First-principles data

Sc4Ir7Co (space group C2/m, monoclinic) by MACE-MPA-0 (machine-learned potential) => lowest optical phonon at the zone centre (negative if imaginary) 37.42 cm⁻¹